The reaction Si-O + HF → Si-F + H-O of one molecule with one Si-O bond in SiOₓ (amorphous, x = 1.75, cell formula Si40O70) (averaged over 3 representative bonds) was studied in r²SCAN+rVV10 (remark: this method missed its lab check on reaction energies; the glass is a bond-switching model; at some sites the attacked bond doesn't fully break), where its Δ_rE relative to the infinitely separated molecule and glass, negative if exoergic equals 0.48 eV.
thermal CoSi ALD (Co(iPr-dad)2 → Si2H6) on the (100) face of CoSi terminated by both Co and Si (doses: 10 Pa for 2 s then 100 Pa for 10 s, with 5 s purges, iPr-dad: 1,4-diisopropyl-1,4-diazabutadiene) was studied in a mean-field microkinetic model on RPBE//rev-vdW-DF2 (worse than guessing on published processes) (remark: this model missed its lab check; growth from the precursor alone may be false; the model has no sink for the precursor's carbon, so any that stays limits growth; no growth of CoSi; that may be false, as this functional puts deposition too far uphill), where its net Co growth per cycle at 400 °C equals 0.00 atoms/nm² and its net Si growth per cycle at 400 °C equals 0.00 atoms/nm².
wurtzite GaN with Be on 8.33% of the cation sites and Zr on 8.33% of the cation sites (stress-free, one quasi-random Ga40Be4Zr4N48 cell) was studied in HSE (remark: not checked against measurements), where its static dielectric tensor component ε_11 = ε_22 at constant strain (3 ∥ c) equals 10.19 and its static relative permittivity ε_r along c at constant strain equals 12.30.
Within PBE0-D4//rev-vdW-DF2, solid Rh(nbd)(C5H5) (ordered model of a disordered molecular solid, space group C2/c, 8 formula units in the primitive cell, assumed isostructural with the cobalt analog) (remark: the same calculation in rev-vdW-DF2 missed its lab check on differences between like compounds) is found to have a vibrationless sublimation energy Δ_subE at 0 K of 88.2 kJ/mol, a latent heat of sublimation at 298 K, estimated by subtracting 2RT from the static energy of 83.3 kJ/mol and a ΔE_disp (D4 part of the static sublimation energy) of 97.6 kJ/mol.
Within HSE, Au on Ga's site in InGaZnO4 (space group P2/m) (with its cations ordered, in its lowest form at each charge) (remark: not checked against measurements) is found to have a (0/-) CTL above the VBM of 2.53 eV, a pressure coefficient of ε(0/-1) − E_V of 11 meV/GPa and a pressure dependence of the (0/-1) level depth below E_C, d(E_C − E_T)/dP of 12 meV/GPa.
An Al atom (bonded to 3 N) of gaseous tris(diethylamido)aluminium (Al(NEt2)3) (free gas-phase molecule) was studied in r²SCAN on r²SCAN+rVV10 geometries, where its ground-state partial charge on Al from Bader analysis equals 2.35 e and its final-state Bader charge of Al, including the core-hole charge equals 2.56 e.
Within r²SCAN, an O atom (bonded to 2 In and 2 Zn; 2.40 Å from the defect) at an O vacancy (charge +2; the missing O was bonded to 2 In, 1 Ga and 1 Zn; nearest metals Ga at 2.1 Å, In at 2.4 Å, In at 2.5 Å, Zn at 2.7 Å and In at 3.0 Å) in amorphous oxide with a metal composition of In:Ga:Zn = 4:2:3 (remark: such values missed their lab check; a learned potential made the glass) is found to have an electric quadrupole coupling constant C_Q of the O-17 nucleus of -1.94 MHz and a η_Q of 0.37.
Within r²SCAN, N interstitial at the asymmetric 70° (10 -6 -4 1)/(8 -6 -2 -9) grain boundary in hcp Ru (130 sites prescreened with a machine-learned potential, this one at rank 118 from the most stable, 0.99 solute atoms per square nanometre) (remark: not checked against measurements) is found to have a segregation energy, E_seg = E(segregated) − E(most stable site in bulk Ru) of -0.21 eV.
A Zn atom (bonded to 4 O at 1.93 to 2.07 Å) in amorphous indium-zinc oxide (1:1 In:Zn) (pristine, quenched model 3) was studied in r²SCAN (remark: such values missed their lab check; a learned potential made the glass), where its C_Q(⁶⁷Zn) equals 15.4 MHz and its η_Q equals 0.86.
the gas-phase ligand exchange AlH(CH3)2 + Si2H6 → AlH2(CH3) + CH3SiH2SiH3 was studied in r²SCAN-D4//ωB97X-D3(BJ) (remark: not checked against measurements), where its ΔH of reaction at 298 K equals 6.7 kJ/mol.
Within r²SCAN+rVV10, the 6-cation-layer free-standing (001) slab of C2/m θ-Al2O3 (indexed on a 11.8 × 2.9 × 5.6 Å cell, 2×1 cell, with 1 × (O replaced by 2 F) on each face per 34 Å² cell) (remark: not checked against measurements) is found to have a mean Bader charge of the cations in cation layer 1, counted inward from the surface and averaged over the two faces of 2.51 e, a mean Bader charge of the cations in cation layer 2, counted inward from the surface and averaged over the two faces of 2.50 e and a mean Bader charge of the cations in cation layer 3, counted inward from the surface and averaged over the two faces of 2.50 e.
the dissociative (e,2e) ionization of gas-phase ZrF4(NH3) to NH3⁺ and neutral ZrF4 was studied in r²SCAN-D4//ωB97X-D3(BJ) (remark: not checked against measurements), where its minimum energy thermochemically required for the reaction at 0 K equals 10.87 eV.
a free-standing (001) film of 6 cation layers cut from tetragonal (P42/nmc) ZrO2 (indexed on a 3.6 × 3.6 × 5.2 Å cell, at +1.5% biaxial strain, bare) was studied in r²SCAN+rVV10 (remark: not checked against measurements; it may have no barrier to the lower form; only metastable), where its cation layer 1–2 spacing (surface layer = 1, avg. of both sides) equals 2.723 Å, its cation layer 2–3 spacing (surface layer = 1, avg. of both sides) equals 2.601 Å and its cation layer 3–4 spacing (surface layer = 1, avg. of both sides) equals 2.606 Å.
Within scalar-relativistic r²SCAN, an isolated neutral B–Ge atom pair (most stable electronic state found) is found to have a ΔE from the lowest to the next-lowest electronic configuration found at R = 1.6 Å of 0.26 eV.
Within r²SCAN on HSE06 geometries, V_N–V_Si in beta-Si3N4 (charge 0, spin 1/2, on the N site with 3 Si at a mean 1.73 Å, about Cs symmetry, nucleus: Si with 4 N at 1.73 to 1.74 Å, 4.04 Å from the atom with the most spin, mean of 2 alike) (remark: the isotropic part lacks core polarization) is found to have a Si-29 contact hyperfine constant of -2.02 MHz and an anisotropic ²⁹Si hyperfine constant b (A∥ = a + 2b) of -0.55 MHz.
The Shockley partial with its Burgers vector at 90° to the dislocation line in InAs (space group F-43m) (Burgers vector 1/6⟨112⟩, line along ⟨110⟩, glide plane (111), core structure: glide set, with the single-period reconstruction, dipole array with cores 21 Å apart) was studied in r²SCAN (remark: not checked against measurements), where its pre-logarithmic factor of the dislocation elastic energy equals 0.126 eV/Å and its average excess volume per unit length of the As-core and In-core dislocations equals -0.5 Å³/Å.
the gas-phase dissociative electron attachment e⁻ + Htriaz → (CH3)2CHNNNH + iPr⁻ (parent molecule: 1,3-diisopropyltriazene) was studied in B2GP-PLYP-D3(BJ)//ωB97X-D3(BJ) (remark: not checked against measurements), where its minimum energy thermochemically required for the reaction at 0 K equals 3.64 eV.
Within HSE06 on r²SCAN+rVV10 geometries, Sc-doped monoclinic ZrO2 (P21/c) with Sc on 6.25% of cation sites and charge-compensating vacancies on 1.56% of O sites (epitaxial constraint: polar phase (001), biaxial strain -1%, orientation of lowest energy for this phase, 1 SQS, Zr30Sc2O63) (remark: not checked against measurements) is found to have a calculated energy gap (counting any defect levels) of 5.04 eV.
Within transition-state theory on rev-vdW-DF2//r²SCAN+rVV10 (no better than guessing on published processes), the initial uptake of bis(cyclopentadienyl)dimethylhafnium after the inhibitor bis(dimethylamino)dimethylsilane (100 Pa; a layer with a one-molecule gap in each cell wherever it stays) on bare W(110) versus amorphous SiO2 with 4.1 OH per nm² (precursor at 10 Pa) (remark: this method missed its lab check on sticking probabilities; first steps on ideal surfaces, not a film's selectivity; one patch of a glass that a learned potential made; the slab has a lower form; this approach missed its lab check on selectivity; uptake on SiO2 is rough; uptake on W(110) is rough) is found to have a log10(R_W(110)/R_SiO2) for uptake at 150 °C of 7.3.
Within PBE0-D3(BJ)//ωB97X-D3(BJ), gaseous WO2(OMe) (name: methoxodioxotungsten) (remark: not checked against measurements) is found to have a first vertical ionization energy of 9.37 eV, an IP_ad of 8.72 eV, a vertical electron affinity EA_v of 1.75 eV, an AEA of 1.92 eV and an anion vertical electron detachment energy (VEDE) of 2.10 eV.
Within r²SCAN + Boltzmann transport with electron-phonon scattering, Ga3Pt2 (space group P-3m1) (remark: this method missed its lab check) is found to have an electrical resistivity due to phonon scattering at 295 K, current along a of 18.5 μΩ-cm, a phonon-limited electrical resistivity along c at 295 K of 41.3 μΩ-cm, a 295 K lattice-scattering resistivity ρ_ph (harmonic mean over the three principal axes) of 22.7 μΩ-cm and a phonon-limited electron mean free path at 295 K, calculated as ρλ divided by the phonon-limited resistivity of 6.78 nm.
Within LAK, V_O defect in a stack of m-HfO2(010) sandwiched between TiN(001) electrodes, with added O at an areal density of 3.7 nm⁻² (distance to the outermost electrode plane 4.3 Å, interface 1, in HfO2 (monoclinic), coordination 4 Hf, sheet density 9.4×10¹³ cm⁻²) (remark: one site in one model) is found to have a Bader electrons gained by the electrode from the defect of 1.03.
The initial uptake of bis(cyclopentadienyl)dihydridomolybdenum with no inhibitor on bare Co(0001) vs. a-SiO2 (4.1 OH/nm²) (precursor supplied at 10 Pa) was studied in transition-state theory on r²SCAN+rVV10 (no better than guessing on published processes) (remark: this method missed its lab check on sticking probabilities; first steps on ideal surfaces, not a film's selectivity; one patch of a glass that a learned potential made; the limits are for a further step that takes 1 s or no time; the slab has a lower form; this approach missed its lab check on selectivity; uptake on Co(0001) may be too high; uptake on SiO2 may be too high), where its lower bound on log10 of the ratio of uptake rates, Co(0001) to SiO2, at 150 °C equals 0.0, its lower bound on log10 of the ratio of uptake rates, Co(0001) to SiO2, at 250 °C equals 4.7, its upper limit of log10(R_Co(0001)/R_SiO2) for uptake at 150 °C equals 7.5 and its upper limit of log10(R_Co(0001)/R_SiO2) for uptake at 250 °C equals 6.9.
Within PBE0-D3(BJ) on r²SCAN+rVV10 geometries, one NH3 molecule in amorphous organosilicate dielectric (SiCOH) with a CH2 bridge fraction of 0.25 (model composition Si32C16O48H32) (bottleneck of one cell, d(center–nearest atom) = 0.84 Å in the unperturbed host, guest–host d_min = 1.97 Å for H···H) (remark: not checked against measurements; the glass is a bond-switching model; what the saddle joins is unconfirmed; a lower path may be missing; the top is approximate, as no saddle converged) is found to have an energy barrier for permeation from the gas phase to the highest saddle point on the most favourable path through the glass of 0.79 eV and a diffusion activation energy E_D (maximum along the most favourable pathway through the glass, measured from the most stable site) of 1.29 eV.
Within rev-vdW-DF2//r²SCAN+rVV10, MoF6 adsorbed on a full inhibitor layer of acetic acid (bound by AcOH → C2H3O2* + ½ H2; 5.6 per nm²), less one molecule per cell, on clean (100) surface of TiN (in-plane cell area 1.78 nm²) (remark: not checked against measurements) is found to have a molecular adsorption energy (negative if bound) of -3.04 eV.
Within a collision-limit estimate on ωB97M(2)//PBE0-D3(BJ), the gas-phase reaction TiCl4(py) → TiCl4 + pyridine (py: pyridine) (remark: not checked against measurements) is found to have a log10 of an upper bound on the high-pressure rate constant in s⁻¹ at 200 °C of 10.7, a log10 of an upper bound on the high-pressure rate constant in s⁻¹ at 300 °C of 12.0 and a log10 of an upper bound on the high-pressure rate constant in s⁻¹ at 400 °C of 12.9.
Within r²SCAN-D4//ωB97X-D3(BJ), SiClBr⁻ formation by electron attachment to gas-phase SiFClBr with loss of a neutral fluorine atom (remark: not checked against measurements) is found to have a minimum energy thermochemically required for the reaction at 0 K of 3.41 eV.
N2H4* + F* → NH2NH* + HF* over Mo(110) at an F precoverage of 10.7 per nm² (slab cell with a surface area of 1.12 nm²) was studied in rev-vdW-DF2 (remark: this method missed its lab check on clean surfaces' barriers; an adsorbed state may be short-lived; the layer has a lower arrangement that the search missed; the layer rearranges into a higher form than its reference, and a lower one may exist), where its activation energy of the reverse reaction from the separately adsorbed products equals 0.79 eV.
Within transition-state theory on ωB97M-V//PBE0-D3(BJ), the gas-phase reaction GaH2(OtBu) → GaH2(OH) + Me2C=CH2 (remark: not checked against measurements) is found to have a log10 of the high-pressure-limit unimolecular rate constant k∞ in s⁻¹ at 200 °C of -13.7, a log10 of the high-pressure-limit unimolecular rate constant k∞ in s⁻¹ at 300 °C of -8.9 and a log10 of the high-pressure-limit unimolecular rate constant k∞ in s⁻¹ at 400 °C of -5.5.
W_i in diamond cubic Si (space group Fd-3m) (lowest-energy configuration for each charge state) was studied in HSE, where its relaxation volume in charge state +1 with the Fermi level at the valence band maximum equals 4.7 Å^3, its relaxation volume ΔV_rel of the +1 charge state, Fermi energy at the conduction band edge equals 1.9 Å^3, its gradient of formation energy against tensile biaxial strain, (001) plane, charge +1, p-type limit (E_F at VBM) equals -36 meV/%, its strain derivative of the defect formation energy for uniaxial stress along [110] (tensile strain positive), charge state +1, E_F at the VBM, minimum over defect orientations equals -19 meV/% and its max ∂E_form/∂ε for [110] uniaxial stress, tension positive, maximum taken over orientations, charge state q = +1, ε_F = VBM equals -15 meV/%.
Within DFT-LDA, Zn-Hf co-doped wurtzite AlN with 25% Zn and 25% Hf on the cation sites (relaxed lattice parameters and positions (zero stress), one Al24Zn12Hf12N48 SQS, no configurational averaging) (remark: not checked against measurements) is found to have an a-axis lattice constant of 3.255 Å and a lattice parameter c of 4.991 Å.
an O vacancy holding one H in amorphous Ga-Zn oxide (Ga:Zn = 1:1) (q = -1, d(H–Ga) = 1.57 Å, 2.02 Å, d_min(H···O) = 2.21 Å) was studied in r²SCAN (remark: a learned potential made the glass; this method's wavenumbers just missed their lab check), where its highest harmonic wavenumber of H equals 1937 cm⁻¹ and its q_Bader(H) equals -0.45 e.